DFT results

diamond cubic Si [Fd-3m], interstitial Ta, charge +1, spin 1, about C3v symmetry, nucleus: Si with 4 Si at 2.35 to 2.36 Å, 4.52 Å from the atom with the most spin, mean of 3 alike / r2SCAN on HSE06 geometries (remark: the ground state is unsure; sensitive to the k-mesh) / net spin on the atom (in its Voronoi cell): 0.003 electrons